DFT (r2SCAN) run on amorphous phase of In-Ga-Zn-O with 1:3:6 cation stoichiometry, O atom (bonded to 1 Ga and 2 Zn; 3.95 Å from the defect) at an O vacancy (charge +2; the missing O was bonded to 4 Zn; nearest metals Zn at 2.2 Å, Zn at 2.3 Å, Zn at 2.5 Å, Zn at 2.6 Å and Zn at 2.7 Å) (remark: not checked against measurements; a learned potential made the glass; without the cell's charged background, about 0.2 eV higher per unit of positive charge; with the core hole its sign may differ) finished: initial-state O 1s binding-energy shift (relative to its element's mean in the defect-free film) = -0.03 eV, initial-state O 1s binding-energy shift (relative to the same atom without the defect) = 0.09 eV
DFT (r2SCAN) run on indium gallium oxide (amorphous, 3 In per 1 Ga), O atom (bonded to 2 In and 1 Ga; 2.89 Å from the defect) (the lower in shift of 2 such) at an O vacancy holding one H (charge -1; as H on metal; the missing O was bonded to 1 In and 2 Ga; nearest metals Ga at 1.8 Å, In at 2.0 Å, Ga at 2.7 Å, Ga at 3.0 Å and Ga at 3.5 Å) (remark: not checked against measurements; a learned potential made the glass; it may ionize in a larger cell; metals trap two of the electrons, and in HSE06 such forms are almost never as stable as charge +1; without the cell's charged background, about 0.2 eV higher per unit of positive charge; with the core hole its sign may differ) finished: initial-state O 1s binding-energy shift (relative to its element's mean in the defect-free film) = -0.69 eV, initial-state O 1s binding-energy shift (relative to the same atom without the defect) = -0.10 eV
DFT (r2SCAN) run on amorphous InGaZnO4 of low density (5.24 g/cm³), O atom (bonded to 1 In, 1 Ga and 1 Zn; 2.00 Å from the defect) at interstitial H (charge +1; as a hydroxyl; nearest metals Ga at 2.3 Å, Zn at 2.5 Å, In at 2.6 Å, Ga at 2.8 Å and Zn at 3.4 Å) (remark: not checked against measurements; a learned potential made the glass; includes a lasting rearrangement of the glass; without the cell's charged background, about 0.2 eV higher per unit of positive charge; with the core hole its sign may differ) finished: initial-state O 1s binding-energy shift (relative to its element's mean in the defect-free film) = 0.04 eV, initial-state O 1s binding-energy shift (relative to the same atom without the defect) = 0.18 eV
DFT (r2SCAN) run on amorphous Ga2O3 (a-Ga2O3), O atom (of a hydroxyl; neighbours Ga at 1.85 Å (which has 4 O), Ga at 1.94 Å (5 O); H at 0.969 Å; 0.97 Å from the defect) at interstitial H (charge -1; as a hydroxyl; nearest metals Ga at 2.4 Å, Ga at 2.4 Å, Ga at 2.8 Å, Ga at 3.0 Å and Ga at 3.3 Å) (remark: not checked against measurements; a learned potential made the glass; metals trap two of the electrons, and in HSE06 such forms are almost never as stable as charge +1; includes a lasting rearrangement of the glass; without the cell's charged background, about 0.2 eV higher per unit of positive charge; with the core hole its sign may differ) finished: initial-state O 1s binding-energy shift (relative to its element's mean in the defect-free film) = 0.67 eV, initial-state O 1s binding-energy shift (relative to the same atom without the defect) = 0.30 eV
DFT (r2SCAN) run on indium gallium oxide (amorphous, 1 In per 1 Ga), O atom (bonded to 1 In and 2 Ga; 3.10 Å from the defect) at an O vacancy holding one H (charge -1; as H on metal; the missing O was bonded to 3 In and 1 Ga; nearest metals In at 2.0 Å, Ga at 2.1 Å, In at 2.2 Å, In at 2.4 Å and Ga at 3.2 Å) (remark: not checked against measurements; a learned potential made the glass; it may ionize in a larger cell; metals trap two of the electrons, and in HSE06 such forms are almost never as stable as charge +1; without the cell's charged background, about 0.2 eV higher per unit of positive charge; with the core hole its sign may differ) finished: initial-state O 1s binding-energy shift (relative to its element's mean in the defect-free film) = 0.23 eV, initial-state O 1s binding-energy shift (relative to the same atom without the defect) = -0.02 eV
DFT (r2SCAN) run on amorphous Ga-Zn oxide (Ga:Zn = 1:5), O atom (bonded to 4 Zn; 3.34 Å from the defect) at an O vacancy holding one H (charge +1; as H on metal; the missing O was bonded to 4 Zn; nearest metals Zn at 1.8 Å, Zn at 1.9 Å, Zn at 1.9 Å, Zn at 2.7 Å and Ga at 3.8 Å) (remark: not checked against measurements; a learned potential made the glass; without the cell's charged background, about 0.2 eV higher per unit of positive charge; with the core hole its sign may differ) finished: initial-state O 1s binding-energy shift (relative to its element's mean in the defect-free film) = 0.52 eV, initial-state O 1s binding-energy shift (relative to the same atom without the defect) = 0.12 eV
DFT (r2SCAN) run on gallium zinc oxide (amorphous, 1 Ga per 1 Zn), O atom (bonded to 2 Ga and 1 Zn; to 1 Ga and 2 Zn without the defect; 3.46 Å from the defect) at an O vacancy (charge +2; the missing O was bonded to 1 Ga and 3 Zn; nearest metals Ga at 2.5 Å, Zn at 2.6 Å, Zn at 2.7 Å, Zn at 2.8 Å and Ga at 3.6 Å) (remark: not checked against measurements; a learned potential made the glass; includes a lasting rearrangement of the glass; without the cell's charged background, about 0.2 eV higher per unit of positive charge; with the core hole its sign may differ) finished: initial-state O 1s binding-energy shift (relative to its element's mean in the defect-free film) = 0.43 eV, initial-state O 1s binding-energy shift (relative to the same atom without the defect) = 0.96 eV
DFT (r2SCAN) run on amorphous phase of In-Ga-Zn-O with 3:2:1 cation stoichiometry, O atom (bonded to 3 In; 3.07 Å from the defect) at an O vacancy holding two H (charge 0; as two H on metals; the missing O was bonded to 2 In, 1 Ga and 1 Zn; nearest metals Zn at 1.9 Å, Ga at 2.1 Å, In at 2.5 Å, In at 3.1 Å and In at 3.6 Å) (remark: not checked against measurements; a learned potential made the glass; with the core hole its sign may differ) finished: initial-state O 1s binding-energy shift (relative to its element's mean in the defect-free film) = -0.59 eV, initial-state O 1s binding-energy shift (relative to the same atom without the defect) = -0.30 eV
DFT (r2SCAN) run on amorphous In-Ga-Zn oxide (In:Ga:Zn = 3:1:1), O atom (bonded to 1 In, 1 Ga and 1 Zn; 2.98 Å from the defect) at an O vacancy holding two H (charge +2; as one H on metal and a hydroxyl; the missing O was bonded to 3 In; nearest metals In at 1.8 Å, In at 2.5 Å, In at 2.7 Å, Zn at 3.3 Å and In at 3.5 Å) (remark: not checked against measurements; a learned potential made the glass; without the cell's charged background, about 0.2 eV higher per unit of positive charge; with the core hole its sign may differ) finished: initial-state O 1s binding-energy shift (relative to its element's mean in the defect-free film) = -0.79 eV, initial-state O 1s binding-energy shift (relative to the same atom without the defect) = -0.01 eV
DFT (r2SCAN) run on amorphous In-Ga-Zn oxide (In:Ga:Zn = 2:1:1), O atom (neighbours Zn at 1.91 Å (which has 3 O), Zn at 1.97 Å (4 O), In at 2.15 Å (5 O), Zn at 2.19 Å (5 O)), defect-free, quenched sample 7 (remark: not checked against measurements; a learned potential made the glass) finished: initial-state O 1s binding-energy shift (relative to its element's mean in the defect-free film) = 0.26 eV
DFT (r2SCAN) run on amorphous phase of In-Ga-Zn-O with 1:3:2 cation stoichiometry, O atom (bonded to 2 Ga and 1 Zn; 2.86 Å from the defect) at interstitial H (charge -1; as a hydroxyl; nearest metals Ga at 2.3 Å, Zn at 2.5 Å, Ga at 2.8 Å, Zn at 2.8 Å and Ga at 2.9 Å) (remark: not checked against measurements; a learned potential made the glass; metals trap two of the electrons, and in HSE06 such forms are almost never as stable as charge +1; without the cell's charged background, about 0.2 eV higher per unit of positive charge; with the core hole its sign may differ) finished: initial-state O 1s binding-energy shift (relative to its element's mean in the defect-free film) = 0.14 eV, initial-state O 1s binding-energy shift (relative to the same atom without the defect) = 0.30 eV
DFT (r2SCAN) run on amorphous phase of In-Ga-Zn-O with 1:4:1 cation stoichiometry, O atom (bonded to 3 Ga; 3.51 Å from the defect) at interstitial H (charge +1; as a hydroxyl; nearest metals Ga at 2.5 Å, In at 2.7 Å, Ga at 2.8 Å, In at 3.1 Å and Ga at 3.2 Å) (remark: not checked against measurements; a learned potential made the glass; without the cell's charged background, about 0.2 eV higher per unit of positive charge; with the core hole its sign may differ) finished: initial-state O 1s binding-energy shift (relative to its element's mean in the defect-free film) = 1.07 eV, initial-state O 1s binding-energy shift (relative to the same atom without the defect) = 0.13 eV
DFT (r2SCAN) run on indium gallium oxide (amorphous, 1 In per 5 Ga), O atom (neighbours Ga at 1.83 Å (which has 4 O), Ga at 1.90 Å (4 O), Ga at 2.01 Å (4 O); 2.27 Å from the defect) at an O vacancy holding one H (charge +1; as H on metal; the missing O was bonded to 3 Ga; nearest metals Ga at 1.8 Å, Ga at 1.8 Å, Ga at 2.2 Å, Ga at 3.5 Å and Ga at 3.9 Å) (remark: not checked against measurements; a learned potential made the glass; without the cell's charged background, about 0.2 eV higher per unit of positive charge; with the core hole its sign may differ) finished: initial-state O 1s binding-energy shift (relative to its element's mean in the defect-free film) = 0.44 eV, initial-state O 1s binding-energy shift (relative to the same atom without the defect) = 0.85 eV
DFT (r2SCAN) run on amorphous phase of In-Ga-Zn-O with 4:1:1 cation stoichiometry, O atom (neighbours Ga at 1.86 Å (which has 4 O), Zn at 2.12 Å (4 O), In at 2.16 Å (5 O), Zn at 2.18 Å (4 O); 2.54 Å from the defect) at an O vacancy (charge +2; the missing O was bonded to 1 In, 1 Ga and 2 Zn; nearest metals In at 2.3 Å, Zn at 2.4 Å, Zn at 2.5 Å, Ga at 3.1 Å and Zn at 3.2 Å) (remark: not checked against measurements; a learned potential made the glass; includes a lasting rearrangement of the glass; without the cell's charged background, about 0.2 eV higher per unit of positive charge; with the core hole its sign may differ) finished: initial-state O 1s binding-energy shift (relative to its element's mean in the defect-free film) = 0.84 eV, initial-state O 1s binding-energy shift (relative to the same atom without the defect) = 1.10 eV
DFT (r2SCAN) run on amorphous phase of In-Ga-Zn-O with 1:2:1 cation stoichiometry, O atom (bonded to 2 Ga and 1 Zn; to 1 In and 2 Zn without the defect; 3.52 Å from the defect) at interstitial H (charge -1; as a hydroxyl; nearest metals Ga at 2.3 Å, In at 2.4 Å, Ga at 2.6 Å, Zn at 2.6 Å and In at 2.6 Å) (remark: not checked against measurements; a learned potential made the glass; metals trap two of the electrons, and in HSE06 such forms are almost never as stable as charge +1; includes a lasting rearrangement of the glass; without the cell's charged background, about 0.2 eV higher per unit of positive charge; with the core hole its sign may differ) finished: initial-state O 1s binding-energy shift (relative to its element's mean in the defect-free film) = 0.19 eV, initial-state O 1s binding-energy shift (relative to the same atom without the defect) = 0.56 eV
DFT (r2SCAN) run on amorphous phase of In-Ga-Zn-O with 1:1:4 cation stoichiometry, O atom (bonded to 1 Ga and 3 Zn; 3.59 Å from the defect) at interstitial H (charge -1; as H on metal; nearest metals Ga at 1.6 Å, In at 2.2 Å, Zn at 2.5 Å, In at 3.4 Å and Ga at 3.5 Å) (remark: not checked against measurements; a learned potential made the glass; usually not the lowest form at this charge; includes a lasting rearrangement of the glass; without the cell's charged background, about 0.2 eV higher per unit of positive charge; with the core hole its sign may differ) finished: initial-state O 1s binding-energy shift (relative to its element's mean in the defect-free film) = 0.25 eV, initial-state O 1s binding-energy shift (relative to the same atom without the defect) = 0.07 eV
DFT (r2SCAN) run on amorphous phase of In-Ga-Zn-O with 5:1:3 cation stoichiometry, O atom (bonded to 3 In and 1 Zn; 2.65 Å from the defect) at an O vacancy (charge 0; the missing O was bonded to 2 In and 2 Zn; nearest metals Zn at 1.7 Å, Zn at 1.8 Å, In at 2.4 Å, In at 2.7 Å and Zn at 2.7 Å) (remark: not checked against measurements; a learned potential made the glass; with the core hole its sign may differ) finished: initial-state O 1s binding-energy shift (relative to its element's mean in the defect-free film) = 0.62 eV, initial-state O 1s binding-energy shift (relative to the same atom without the defect) = 0.15 eV
DFT (r2SCAN) run on amorphous In-Zn oxide (In:Zn = 1:1), O atom (bonded to 4 Zn; 3.76 Å from the defect) at interstitial H (charge -1; as a hydroxyl; nearest metals Zn at 2.5 Å, In at 2.6 Å, In at 2.7 Å, Zn at 2.8 Å and In at 2.8 Å) (remark: not checked against measurements; a learned potential made the glass; it may ionize in a larger cell; metals trap two of the electrons, and in HSE06 such forms are almost never as stable as charge +1; includes a lasting rearrangement of the glass; without the cell's charged background, about 0.2 eV higher per unit of positive charge; with the core hole its sign may differ) finished: initial-state O 1s binding-energy shift (relative to its element's mean in the defect-free film) = 0.18 eV, initial-state O 1s binding-energy shift (relative to the same atom without the defect) = -0.06 eV
DFT (r2SCAN) run on amorphous In-Zn oxide (In:Zn = 1:5), O atom (bonded to 4 Zn; 3.50 Å from the defect) at an O vacancy (charge 0; the missing O was bonded to 1 In and 3 Zn; nearest metals Zn at 1.6 Å, Zn at 1.7 Å, In at 2.2 Å, Zn at 2.6 Å and Zn at 3.1 Å) (remark: not checked against measurements; a learned potential made the glass; with the core hole its sign may differ) finished: initial-state O 1s binding-energy shift (relative to its element's mean in the defect-free film) = 0.69 eV, initial-state O 1s binding-energy shift (relative to the same atom without the defect) = 0.31 eV
DFT (r2SCAN) run on amorphous Ga-Zn oxide (Ga:Zn = 2:1), O atom (bonded to 1 Ga and 2 Zn; 3.15 Å from the defect) at an O vacancy (charge 0; the missing O was bonded to 1 Ga and 2 Zn; nearest metals Zn at 1.3 Å, Ga at 1.8 Å, Zn at 2.8 Å, Ga at 3.0 Å and Zn at 3.1 Å) (remark: not checked against measurements; a learned potential made the glass; includes a lasting rearrangement of the glass; with the core hole its sign may differ) finished: initial-state O 1s binding-energy shift (relative to its element's mean in the defect-free film) = -0.24 eV, initial-state O 1s binding-energy shift (relative to the same atom without the defect) = 0.19 eV
DFT (r2SCAN) run on amorphous In2O3 (a-In2O3), O atom (bonded to 4 In; 3.90 Å from the defect) at an O vacancy holding two H (charge +2; as one H on metal and a hydroxyl; the missing O was bonded to 4 In; nearest metals In at 2.0 Å, In at 2.3 Å, In at 2.4 Å, In at 3.0 Å and In at 3.7 Å) (remark: not checked against measurements; a learned potential made the glass; without the cell's charged background, about 0.2 eV higher per unit of positive charge; with the core hole its sign may differ) finished: initial-state O 1s binding-energy shift (relative to its element's mean in the defect-free film) = -0.02 eV, initial-state O 1s binding-energy shift (relative to the same atom without the defect) = -0.04 eV
DFT (r2SCAN) run on gallium zinc oxide (amorphous, 5 Ga per 1 Zn), O atom (bonded to 2 Ga and 1 Zn; 3.27 Å from the defect) at an O vacancy holding one H (charge +1; as H on metal; the missing O was bonded to 3 Ga; nearest metals Ga at 1.7 Å, Ga at 1.8 Å, Ga at 2.2 Å, Ga at 3.5 Å and Ga at 3.5 Å) (remark: not checked against measurements; a learned potential made the glass; without the cell's charged background, about 0.2 eV higher per unit of positive charge; with the core hole its sign may differ) finished: initial-state O 1s binding-energy shift (relative to its element's mean in the defect-free film) = -0.54 eV, initial-state O 1s binding-energy shift (relative to the same atom without the defect) = 0.15 eV
DFT (r2SCAN) run on amorphous In-Zn oxide (In:Zn = 1:3), O atom (bonded to 2 In and 2 Zn; 2.81 Å from the defect) at interstitial H (charge -1; as a hydroxyl; nearest metals Zn at 2.3 Å, Zn at 2.4 Å, In at 2.7 Å, Zn at 2.7 Å and Zn at 2.8 Å) (remark: not checked against measurements; a learned potential made the glass; it may ionize in a larger cell; metals trap two of the electrons, and in HSE06 such forms are almost never as stable as charge +1; without the cell's charged background, about 0.2 eV higher per unit of positive charge; with the core hole its sign may differ) finished: initial-state O 1s binding-energy shift (relative to its element's mean in the defect-free film) = 0.12 eV, initial-state O 1s binding-energy shift (relative to the same atom without the defect) = -0.03 eV
DFT (r2SCAN) run on amorphous phase of In-Ga-Zn-O with 2:2:1 cation stoichiometry, O atom (bonded to 1 In and 2 Ga; 2.54 Å from the defect) at interstitial H (charge -1; as a hydroxyl; nearest metals In at 2.6 Å, In at 2.6 Å, In at 2.8 Å, Zn at 3.1 Å and In at 3.2 Å) (remark: not checked against measurements; a learned potential made the glass; metals trap two of the electrons, and in HSE06 such forms are almost never as stable as charge +1; includes a lasting rearrangement of the glass; without the cell's charged background, about 0.2 eV higher per unit of positive charge; with the core hole its sign may differ) finished: initial-state O 1s binding-energy shift (relative to its element's mean in the defect-free film) = 0.23 eV, initial-state O 1s binding-energy shift (relative to the same atom without the defect) = -0.21 eV